CdZnIn4O8 in F-43m, +1.5% uniaxial strain along [001] by MS2 -> calculated direct band gap 1.296 eV
La2ScAlO6 in P-6m2 by PBEsol0 -> calculated direct band gap 5.726 eV
In₃AlSb₂P₂ in Cmm2, under 3 GPa by LDA -> calculated direct band gap 0.222 eV
15R-ZnS, uniaxial [11̄00] strain of +1%, laterally clamped by GGA-PBE -> calculated direct band gap 1.984 eV [measured: unstrained ZnS (cubic, F-43m): band gap 3.68 eV (298 K)]
ZnHgS₂ in P3m1 by HSE06@PBE -> calculated direct band gap 1.454 eV
Sc2O3 in R-3c by HSE -> calculated direct band gap 6.225 eV [measured: Sc2O3 (Ia-3): band gap 6.0 eV (approximate)]
cubic perovskite SnCaO₃ in Pm3̄m by GW (G0W0@PBE) -> calculated direct band gap 3.862 eV
NaLiHfMoO6 in R3 by mBJ -> calculated direct band gap 3.016 eV